Computed values

an optimally tuned hybrid (PBE-based, with a spin-orbit correction) gives Ag2CdGeTeSe3 (No. 1) a theoretical excess of the least direct gap over the band gap, by the optimally tuned hybrid of 0.00 eV. an optimally tuned hybrid (PBE-based, with a spin-orbit correction) gives kesterite-type copper magnesium tin sulfide a theoretical excess of the least direct gap over the band gap, by the optimally tuned hybrid of 0.00 eV. an optimally tuned hybrid (PBE-based, with a spin-orbit correction) predicts that In2Ti2O7 (Fd-3m) has a theoretical excess of the least direct gap over the band gap, by the optimally tuned hybrid of 0.20 eV. an optimally tuned hybrid (PBE-based, with a spin-orbit correction) predicts that zinc telluride has a theoretical excess of the least direct gap over the band gap, by the optimally tuned hybrid of 0.00 eV. an optimally tuned hybrid (PBE-based, with a spin-orbit correction) gives ordered Hg0.2Zn0.8Te (No. 160) a theoretical excess of the least direct gap over the band gap, by the optimally tuned hybrid of 0.00 eV. an optimally tuned hybrid (PBE-based, with a spin-orbit correction) gives yttrium lithium fluoride (No. 88) a theoretical excess of the least direct gap over the band gap, by the optimally tuned hybrid of 0.00 eV. an optimally tuned hybrid (PBE-based, with a spin-orbit correction) predicts that Ba3Te2O9 (No. 194) has a theoretical excess of the least direct gap over the band gap, by the optimally tuned hybrid of 0.00 eV. an optimally tuned hybrid (PBE-based, with a spin-orbit correction) gives Ca2Sn3O8 (No. 12) a theoretical excess of the least direct gap over the band gap, by the optimally tuned hybrid of 0.28 eV. an optimally tuned hybrid (PBE-based, with a spin-orbit correction) predicts that La3AgSiS7 (No. 173) has a theoretical excess of the least direct gap over the band gap, by the optimally tuned hybrid of 0.16 eV. an optimally tuned hybrid (PBE-based, with a spin-orbit correction) gives LaZn2PN4 (No. 121) a theoretical excess of the least direct gap over the band gap, by the optimally tuned hybrid of 0.54 eV. an optimally tuned hybrid (PBE-based, with a spin-orbit correction) gives ZnBeSi2N4 (No. 82) a theoretical excess of the least direct gap over the band gap, by the optimally tuned hybrid of 0.17 eV. an optimally tuned hybrid (PBE-based, with a spin-orbit correction) predicts that NaCl-type magnesium selenide has a theoretical excess of the least direct gap over the band gap, by the optimally tuned hybrid of 0.97 eV.